First-principles data

According to r²SCAN, Cr6RuPd [Pm-3, no. 200] has a V/N of 12 Å³/atom.
At the r²SCAN level, Y3Pd2Al7 [R-3m, no. 166] (+1% [0001] uniaxial strain) shows a V/N of 19 Å³/atom.
At the r²SCAN level, FeIr3 [P63/mmc, no. 194] (at the lattice parameters of MoIr3) shows a net magnetic moment μ of 0.9 μB per atom.
At the PET-OMAD-S (machine-learned potential) level, TaAs2 [C2/m, no. 12] shows an E_form of -0.5 eV per atom.
At the vdW-DF3-opt1 level, AsSb [Fm-3m, no. 225] (remark: doubtful: the k-mesh, or the interpolation on it, may be too coarse) shows an average DOS within approximately ±0.2 eV of the Fermi level of 0.301 states/eV per atom and an avg. Fermi velocity v_F of 7.279 10⁵ m/s.
At the rMS-RPBEl level, Cu3AgNb4O12 [P1, no. 1] (7.5 GPa) shows a conduction-band effective mass of 0.96 m₀.
According to rev-vdW-DF2, In7BiO12 [P1, no. 1] (at the lattice parameters of BiSb7O12) has a theoretical minimum direct band gap of 0.680 eV.
According to HSE, RuCo2NiRh2Al6 [Pmm2] has an E_form of -0.9 eV per atom.
At the LAK level, Hf3Si2GeN8 [Cm, no. 8] (10 GPa) shows a conduction-band effective mass of 0.29 m₀.
According to PET-OMat-S+D3(BJ) (machine-learned potential), In6TeSe2S3 [P3m1, no. 156] (-3% [11-20] uniaxial strain, lateral dimensions fixed) has an E(ε) − E(0) of 5.776 meV per atom and a uniaxial normal stress (compression negative) of -2.159 GPa.
According to GGA-PBEsol, ZrTiMn2Cu8Ga4 [I4/mmm] has a V/N of 13 Å³/atom.
At the HSE level, Ba9Ge4O [I4/m] (+1.5% uniaxial strain along [001], other dimensions held) shows a theoretical minimum direct band gap of 0.517 eV, an E(ε) − E(0) of 1.214 meV per atom and a uniaxial normal stress (compression negative) of 0.796 GPa.